Task: estimate the harmonic transition-state theory on rev-vdW-DF2 result for the Hf(NH3)I* fragmentation step giving HfI* + NH3* on a HfN(100) slab with an Hf/N mixed termination (remark: this method missed its lab check on barriers; the saddle is mainly another motion than the bond's breaking).
Answer: log₁₀ of the forward rate constant kf (s⁻¹) at 200 °C 5.1, log₁₀ of the forward rate constant kf (s⁻¹) at 300 °C 6.3, log₁₀ of the forward rate constant kf (s⁻¹) at 400 °C 7.1 and log10 kb (s⁻¹ per site, unit coverages) at 300 °C 7.5

Task: estimate the harmonic transition-state theory on optB88-vdW//rev-vdW-DF2 result for the reaction Sc(cyclo[CCHCHCHCH])(Cp)* → Sc(Cp)* + cyclo[CCHCHCHCH]* on Sc/Si-terminated ScSi(010) (axes c < a < b) (remark: the same calculation in rev-vdW-DF2 missed its lab check on barriers; a much lower path may exist; no saddle, and the path may rise further).
Answer: log₁₀ of the forward rate constant kf (s⁻¹) at 200 °C -8.9, log₁₀ of the forward rate constant kf (s⁻¹) at 300 °C -4.9, log₁₀ of the forward rate constant kf (s⁻¹) at 400 °C -2.1 and log10 kb (s⁻¹ per site, unit coverages) at 300 °C 7.9

Q: What does harmonic transition-state theory on r2SCAN+rVV10//rev-vdW-DF2 give for the reaction Mo(PhEt)2* → Mo(cyclo[C(CHCH3)CHCHCHCHCH])(PhEt)* + H* on Mo(110) precovered with 0.6 PhEt per nm² (1.75 nm² cell, PhEt: ethylbenzene) (remark: the same calculation in rev-vdW-DF2 missed its lab check on clean surfaces' barriers; may be too fast, as any rise to the separated fragments isn't counted)?
A: The log₁₀ of the forward rate constant kf (s⁻¹) at 200 °C is 10.5, the log₁₀ of the forward rate constant kf (s⁻¹) at 300 °C is 11.0 and the log₁₀ of the forward rate constant kf (s⁻¹) at 400 °C is 11.4.

Q: What does harmonic transition-state theory on RPBE//rev-vdW-DF2 give for the surface step Rh(acac)(CO)2* → Rh(CO)2* + acac* on the rhodium (111) surface predosed with 11.4 Al per nm² (1.57 nm² cell, acac: acetylacetonate) (remark: the surface itself rearranges; a bond is so stretched that an adsorbate may be little more than its pieces; it may split as it lands; the layer has a lower arrangement that the search missed; the barrier may be far too high, as the path may not begin at the reactant's lowest pose; the layer rearranges into a higher form than its reference, and a lower one may exist; the search may have missed a lower arrangement of the layer; may be too fast, as any rise to the separated fragments isn't counted)?
A: The log₁₀ of the forward rate constant kf (s⁻¹) at 200 °C is 7.1, the log₁₀ of the forward rate constant kf (s⁻¹) at 300 °C is 8.1 and the log₁₀ of the forward rate constant kf (s⁻¹) at 400 °C is 8.8.

Q: What does harmonic transition-state theory on RPBE//rev-vdW-DF2 give for the reaction SiHCl3* → SiHCl2* + Cl* on Si-terminated tetragonal MoSi2(112) precovered with 1.8 C6H6 per nm² (A = 1.65 nm²) (remark: a lower path may have been missed; the saddle is mainly another motion than the bond's breaking; the reactant is unbound in this method, so this means little)?
A: The log₁₀ of the forward rate constant kf (s⁻¹) at 200 °C is 5.4, the log₁₀ of the forward rate constant kf (s⁻¹) at 300 °C is 6.6 and the log₁₀ of the forward rate constant kf (s⁻¹) at 400 °C is 7.4.

Task: estimate the harmonic transition-state theory on rev-vdW-DF2 result for the reaction Mo(PF3)4* → Mo(PF3)3* + PF3* on Si-terminated Mo5Si3(110) (remark: this method missed its lab check on barriers; no saddle was found on the path).
Answer: log₁₀ of the forward rate constant kf (s⁻¹) at 200 °C 4.0, log₁₀ of the forward rate constant kf (s⁻¹) at 300 °C 5.5, log₁₀ of the forward rate constant kf (s⁻¹) at 400 °C 6.6 and log10 kb (s⁻¹ per site, unit coverages) at 300 °C -3.6

Q: What does harmonic transition-state theory on rev-vdW-DF2 give for SiH2Cl2* dissociation into SiHCl2* and H* on Si-terminated NiSi2(111) with 8.7 preadsorbed Cl atoms per nm² (A = 1.15 nm²) (remark: this method missed its lab check on clean surfaces' barriers; the surface itself rearranges)?
A: The log₁₀ of the forward rate constant kf (s⁻¹) at 200 °C is -8.1, the log₁₀ of the forward rate constant kf (s⁻¹) at 300 °C is -4.6, the log₁₀ of the forward rate constant kf (s⁻¹) at 400 °C is -2.1 and the log10(reaction probability per collision from the gas) at 300 °C, site blocking by the layer ignored is -18.4.

Task: estimate the harmonic transition-state theory on optB88-vdW//rev-vdW-DF2 result for the transfer of one fluorine atom from RhF6* to the surface, leaving RhF5*, on RhAl(110) (Al/Rh-terminated, 4.0 preadsorbed C2H5/nm²) (A = 1.01 nm²) (remark: the same calculation in rev-vdW-DF2 missed its lab check on clean surfaces' barriers; the layer rearranges into a higher form than its reference, and a lower one may exist; an adsorbed state may be short-lived; it may split as it lands; may be too fast, as any rise to the separated fragments isn't counted).
Answer: log₁₀ of the forward rate constant kf (s⁻¹) at 200 °C 12.5, log₁₀ of the forward rate constant kf (s⁻¹) at 300 °C 12.6 and log₁₀ of the forward rate constant kf (s⁻¹) at 400 °C 12.6

Task: estimate the harmonic transition-state theory on rev-vdW-DF2 result for the CH2C(CH)CH* fragmentation step giving CH2CCH* + CH* on a RuAl(110) slab with an Al/Ru mixed termination (remark: this method missed its lab check on barriers).
Answer: log₁₀ of the forward rate constant kf (s⁻¹) at 200 °C 10.7, log₁₀ of the forward rate constant kf (s⁻¹) at 300 °C 11.2, log₁₀ of the forward rate constant kf (s⁻¹) at 400 °C 11.5 and log10 kb (s⁻¹ per site, unit coverages) at 300 °C 3.7

Task: estimate the harmonic transition-state theory on optB88-vdW//rev-vdW-DF2 result for the reaction HCO* → CO* + H* on Si/Ti-terminated Ti5Si3(0001) (remark: the same calculation in rev-vdW-DF2 missed its lab check on barriers; the program warned about an electronic state).
Answer: log₁₀ of the forward rate constant kf (s⁻¹) at 200 °C 2.6, log₁₀ of the forward rate constant kf (s⁻¹) at 300 °C 4.5, log₁₀ of the forward rate constant kf (s⁻¹) at 400 °C 5.9 and log10 kb (s⁻¹ per site, unit coverages) at 300 °C -1.1

Task: estimate the harmonic transition-state theory on optB88-vdW//rev-vdW-DF2 result for the reaction Ir(C2H4)2(acac)* → Ir(C2H4)(acac)* + C2H4* on Ir(111) precovered with 15.5 Zn per nm² (1.61 nm² cell, acac: acetylacetonate) (remark: the same calculation in rev-vdW-DF2 missed its lab check on clean surfaces' barriers; may be too fast, as any rise to the separated fragments isn't counted).
Answer: log₁₀ of the forward rate constant kf (s⁻¹) at 200 °C 5.9, log₁₀ of the forward rate constant kf (s⁻¹) at 300 °C 7.4, log₁₀ of the forward rate constant kf (s⁻¹) at 400 °C 8.5 and log10 of the probability of reaction per surface impingement from the gas at 300 °C -2.0

Task: estimate the harmonic transition-state theory on rev-vdW-DF2 result for CH2OH* dissociation into CH2* + OH* on the silicon-terminated (210) surface of HfSi (b < c < a setting) (remark: this method missed its lab check on barriers).
Answer: log₁₀ of the forward rate constant kf (s⁻¹) at 200 °C 10.2, log₁₀ of the forward rate constant kf (s⁻¹) at 300 °C 10.8, log₁₀ of the forward rate constant kf (s⁻¹) at 400 °C 11.2 and log10 kb (s⁻¹ per site, unit coverages) at 300 °C -6.0

Task: estimate the harmonic transition-state theory on rev-vdW-DF2 result for SiH2I2* dissociation into SiH2I* and I* on Si-terminated NbSi2(10-12) with 9.1 preadsorbed Cl atoms per nm² (A = 1.53 nm²) (remark: this method missed its lab check on clean surfaces' barriers; the surface itself rearranges; the layer rearranges into a lower form than its reference; it may split as it lands; the layer has a lower arrangement that the search missed; counts from the reactant's rearranged layer; the top may be too high, as its layer is in a higher form than the reactant's; the search may have missed a lower arrangement of the layer; may include a further rebuilding of the surface).
Answer: log₁₀ of the forward rate constant kf (s⁻¹) at 200 °C -16.7, log₁₀ of the forward rate constant kf (s⁻¹) at 300 °C -11.7 and log₁₀ of the forward rate constant kf (s⁻¹) at 400 °C -8.1

Q: What does harmonic transition-state theory on RPBE//rev-vdW-DF2 give for the reaction SiCl2N(CH3)2* → N(CH3)2* + SiCl2* on Ni/Si-terminated NiSi(010) (axes b < a < c)?
A: The log₁₀ of the forward rate constant kf (s⁻¹) at 200 °C is 6.9, the log₁₀ of the forward rate constant kf (s⁻¹) at 300 °C is 7.9, the log₁₀ of the forward rate constant kf (s⁻¹) at 400 °C is 8.6 and the log10 kb (s⁻¹ per site, unit coverages) at 300 °C is 4.7.

Task: estimate the harmonic transition-state theory on optB88-vdW//rev-vdW-DF2 result for AlH3(N(CH3)3)* dissociation to AlH3* and N(CH3)3* on a ruthenium (0001) surface precovered with 5.9 Cl nm⁻² (A = 1.02 nm²) (remark: the same calculation in rev-vdW-DF2 missed its lab check on clean surfaces' barriers; the barrier may be too high, as the path starts above the reactants' lowest state; may be too fast, as any rise to the separated fragments isn't counted).
Answer: log₁₀ of the forward rate constant kf (s⁻¹) at 200 °C -3.3, log₁₀ of the forward rate constant kf (s⁻¹) at 300 °C -0.3, log₁₀ of the forward rate constant kf (s⁻¹) at 400 °C 1.7 and log10(reaction probability per collision from the gas) at 300 °C, site blocking by the layer ignored 0.0

Task: estimate the harmonic transition-state theory on optB88-vdW//rev-vdW-DF2 result for the splitting of SiH3N(CH3)2* into N(CH3)2* and SiH3* on the silicon-terminated (10-12) face of TaSi2 already carrying 17.7 adsorbed tantalum atoms per square nanometer (A = 1.53 nm²) (remark: the same calculation in rev-vdW-DF2 missed its lab check on clean surfaces' barriers; an adsorbed state may be short-lived; it may split as it lands; the layer has a lower arrangement that the search missed; may be too fast, as any rise to the separated fragments isn't counted; further bonds break past the saddle).
Answer: log₁₀ of the forward rate constant kf (s⁻¹) at 200 °C 11.0, log₁₀ of the forward rate constant kf (s⁻¹) at 300 °C 11.4 and log₁₀ of the forward rate constant kf (s⁻¹) at 400 °C 11.7

Q: What does harmonic transition-state theory on optB88-vdW//rev-vdW-DF2 give for the reaction Cu(acac)2* → Cu(acac)* + acac* on Al-terminated θ-CuAl2(001) precovered with 1.1 acac per nm² (1.83 nm² cell, acac: acetylacetonate) (remark: the same calculation in rev-vdW-DF2 missed its lab check on clean surfaces' barriers; it may split as it lands; the saddle has no imaginary mode on a rigid slab; may be too fast, as any rise to the separated fragments isn't counted)?
A: The log₁₀ of the forward rate constant kf (s⁻¹) at 200 °C is 11.7, the log₁₀ of the forward rate constant kf (s⁻¹) at 300 °C is 11.9 and the log₁₀ of the forward rate constant kf (s⁻¹) at 400 °C is 11.9.

Q: What does harmonic transition-state theory on r2SCAN+rVV10//rev-vdW-DF2 give for the reaction Mo(cyclo[CCHCHCHCHCH])(C6H6)* → Mo(C6H6)* + cyclo[CCHCHCHCHCH]* on Mo/N-terminated β-Mo2N(001) (remark: the same calculation in rev-vdW-DF2 missed its lab check on barriers; an adsorbate's ring lies on the surface, and has nearly left its metal; a much lower path may exist)?
A: The log₁₀ of the forward rate constant kf (s⁻¹) at 200 °C is -8.3, the log₁₀ of the forward rate constant kf (s⁻¹) at 300 °C is -4.6 and the log₁₀ of the forward rate constant kf (s⁻¹) at 400 °C is -2.0.

Task: estimate the harmonic transition-state theory on RPBE//rev-vdW-DF2 result for the reaction Ti(N(CH3)2)2Cl2* + H* → Ti(N(CH3)2)2Cl* + HCl* on Si/Ti-terminated C54-TiSi2(131) (axes a < b < c) (remark: a reactant or product has no intact minimum).
Answer: base-10 logarithm of the per-site forward rate constant in s⁻¹ at 200 °C and unit coverages 2.2, base-10 logarithm of the per-site forward rate constant in s⁻¹ at 300 °C and unit coverages 4.4 and base-10 logarithm of the per-site forward rate constant in s⁻¹ at 400 °C and unit coverages 6.0

Q: What does harmonic transition-state theory on r2SCAN+rVV10//rev-vdW-DF2 give for WO(OH)Cl2* + H* → WOCl2* + H2O* on W(110) (remark: the same calculation in rev-vdW-DF2 missed its lab check on barriers; the path's real top is probably higher; only an estimate, as no saddle converged; further bonds break past the saddle)?
A: The base-10 logarithm of the per-site forward rate constant in s⁻¹ at 200 °C and unit coverages is -2.2, the base-10 logarithm of the per-site forward rate constant in s⁻¹ at 300 °C and unit coverages is 0.3, the base-10 logarithm of the per-site forward rate constant in s⁻¹ at 400 °C and unit coverages is 2.1 and the log10 kb (s⁻¹ per site, unit coverages) at 300 °C is 11.6.

Task: estimate the harmonic transition-state theory on optB88-vdW//rev-vdW-DF2 result for the elementary step CH3C* + * → CH2C* + H* on NiAl(100) with Al termination (remark: the same calculation in rev-vdW-DF2 missed its lab check on barriers).
Answer: log₁₀ of the forward rate constant kf (s⁻¹) at 200 °C 0.0, log₁₀ of the forward rate constant kf (s⁻¹) at 300 °C 2.1, log₁₀ of the forward rate constant kf (s⁻¹) at 400 °C 3.6 and log10 kb (s⁻¹ per site, unit coverages) at 300 °C 2.0

Task: estimate the harmonic transition-state theory on rev-vdW-DF2 result for the reaction Co(CH2CHCH2)(CO)3* → Co(CO)3* + CH2CHCH2* on Co/Si-terminated CoSi(100) precovered with 14.1 Si per nm² (1.56 nm² cell) (remark: this method missed its lab check on clean surfaces' barriers; the surface itself rearranges; the barrier may be far too high, as the path may not begin at the reactant's lowest pose; DFT didn't follow the whole path; may be too fast, as any rise to the separated fragments isn't counted).
Answer: log₁₀ of the forward rate constant kf (s⁻¹) at 200 °C 1.7, log₁₀ of the forward rate constant kf (s⁻¹) at 300 °C 4.0 and log₁₀ of the forward rate constant kf (s⁻¹) at 400 °C 5.5

Q: What does harmonic transition-state theory on rev-vdW-DF2 give for ZrCl4* + H* → ZrCl3* + HCl* on Al-terminated D0₂₃-ZrAl3(110) (remark: this method missed its lab check on barriers)?
A: The base-10 logarithm of the per-site forward rate constant in s⁻¹ at 200 °C and unit coverages is -11.4, the base-10 logarithm of the per-site forward rate constant in s⁻¹ at 300 °C and unit coverages is -6.8, the base-10 logarithm of the per-site forward rate constant in s⁻¹ at 400 °C and unit coverages is -3.6 and the log10 kb (s⁻¹ per site, unit coverages) at 300 °C is 11.3.

Task: estimate the harmonic transition-state theory on RPBE//rev-vdW-DF2 result for the reaction SiH* → H* + Si* on Si-terminated Mo3Si(110) precovered with 4.4 Cl per nm² (A = 1.35 nm²).
Answer: log₁₀ of the forward rate constant kf (s⁻¹) at 200 °C 8.5, log₁₀ of the forward rate constant kf (s⁻¹) at 300 °C 9.4, log₁₀ of the forward rate constant kf (s⁻¹) at 400 °C 10.0 and log10 kb (s⁻¹ per site, unit coverages) at 300 °C 11.0

Task: estimate the harmonic transition-state theory on RPBE//rev-vdW-DF2 result for SiF4* → SiF3* + F* on Co/Si-terminated CoSi2(110).
Answer: log₁₀ of the forward rate constant kf (s⁻¹) at 200 °C -1.2, log₁₀ of the forward rate constant kf (s⁻¹) at 300 °C 1.0, log₁₀ of the forward rate constant kf (s⁻¹) at 400 °C 2.6, log10 kb (s⁻¹ per site, unit coverages) at 300 °C 0.3 and log10 of the probability of reaction per surface impingement from the gas at 300 °C -14.7

Task: estimate the harmonic transition-state theory on optB88-vdW//rev-vdW-DF2 result for the splitting of Al(C2H5)3* into Al(C2H5)2* and C2H5* on the aluminum-terminated (110) face of Al3Ta already carrying 17.9 adsorbed tantalum atoms per square nanometer (A = 1.4 nm²) (remark: the same calculation in rev-vdW-DF2 missed its lab check on clean surfaces' barriers; an adsorbed state may be short-lived; it may split as it lands; no saddle, as the path falls straight to the products; may be too fast, as any rise to the separated fragments isn't counted).
Answer: log₁₀ of the forward rate constant kf (s⁻¹) at 200 °C 13.0, log₁₀ of the forward rate constant kf (s⁻¹) at 300 °C 13.1 and log₁₀ of the forward rate constant kf (s⁻¹) at 400 °C 13.1

Q: What does harmonic transition-state theory on r2SCAN+rVV10//rev-vdW-DF2 give for CH* dissociation to C* and H* on Ni2Al3(10-11) terminated by Al (remark: the same calculation in rev-vdW-DF2 missed its lab check on barriers)?
A: The log₁₀ of the forward rate constant kf (s⁻¹) at 200 °C is -8.0, the log₁₀ of the forward rate constant kf (s⁻¹) at 300 °C is -4.3, the log₁₀ of the forward rate constant kf (s⁻¹) at 400 °C is -1.7 and the log10 kb (s⁻¹ per site, unit coverages) at 300 °C is -0.2.

Task: estimate the harmonic transition-state theory on rev-vdW-DF2 result for the reaction SiH3N(CH3)2* → SiH2N(CH3)2* + H* on Ru/Si-terminated CsCl-type RuSi(110) with 6.2 CO per nm² preadsorbed (A = 0.97 nm²) (remark: this method missed its lab check on clean surfaces' barriers; the surface itself rearranges; an adsorbed state may be short-lived; may be too fast, as any rise to the separated fragments isn't counted).
Answer: log₁₀ of the forward rate constant kf (s⁻¹) at 200 °C 7.1, log₁₀ of the forward rate constant kf (s⁻¹) at 300 °C 8.1 and log₁₀ of the forward rate constant kf (s⁻¹) at 400 °C 8.9

Q: What does harmonic transition-state theory on r2SCAN+rVV10//rev-vdW-DF2 give for the reaction SiH3SiH2* → SiH3* + SiH2* on Si-terminated IrSi(011) (axes b < a < c) precovered with 10.2 F per nm² (1.57 nm² cell) (remark: the same calculation in rev-vdW-DF2 missed its lab check on clean surfaces' barriers; the surface itself rearranges; the layer rearranges into a lower form than its reference; an adsorbed state may be short-lived; the layer has a lower arrangement that the search missed; counts from the reactant's rearranged layer; the top may be too high, as its layer is in a higher form than the reactant's; the search may have missed a lower arrangement of the layer; may include a further rebuilding of the surface; the barrier may be far too high, as the top wasn't joined to the reactant; no saddle, as the path falls straight to the products)?
A: The log₁₀ of the forward rate constant kf (s⁻¹) at 200 °C is -5.4, the log₁₀ of the forward rate constant kf (s⁻¹) at 300 °C is -2.5 and the log₁₀ of the forward rate constant kf (s⁻¹) at 400 °C is -0.4.

Task: estimate the harmonic transition-state theory on r2SCAN+rVV10//rev-vdW-DF2 result for the reaction SiHCl3* → SiHCl2* + Cl* on Si-terminated MnP-type RhSi(011) (axes b < a < c) precovered with 20.2 Rh per nm² (1.58 nm² cell) (remark: the same calculation in rev-vdW-DF2 missed its lab check on clean surfaces' barriers; an adsorbed state may be short-lived; it may split as it lands; the saddle is mainly another motion than the bond's breaking).
Answer: log₁₀ of the forward rate constant kf (s⁻¹) at 200 °C 11.2, log₁₀ of the forward rate constant kf (s⁻¹) at 300 °C 11.4 and log₁₀ of the forward rate constant kf (s⁻¹) at 400 °C 11.6

Q: What does harmonic transition-state theory on rev-vdW-DF2 give for bond scission in SiH2CH3* to give CH3* and SiH2* on ZrSi2(021) with Si termination (axis convention c < a < b) (remark: this method missed its lab check on barriers; the barrier may be too low, as DFT didn't follow the whole path; a much lower path may exist)?
A: The log₁₀ of the forward rate constant kf (s⁻¹) at 200 °C is -5.2, the log₁₀ of the forward rate constant kf (s⁻¹) at 300 °C is -2.2, the log₁₀ of the forward rate constant kf (s⁻¹) at 400 °C is -0.1 and the log10 kb (s⁻¹ per site, unit coverages) at 300 °C is -3.9.

Q: What does harmonic transition-state theory on rev-vdW-DF2 give for the reaction Al(CH3)(Cp)* → Al(Cp)* + CH3* on Al/Cu-terminated η2-CuAl(001) (axes b < c < a) (remark: this method missed its lab check on barriers)?
A: The log₁₀ of the forward rate constant kf (s⁻¹) at 200 °C is 9.3, the log₁₀ of the forward rate constant kf (s⁻¹) at 300 °C is 10.1, the log₁₀ of the forward rate constant kf (s⁻¹) at 400 °C is 10.7 and the log10 kb (s⁻¹ per site, unit coverages) at 300 °C is 8.7.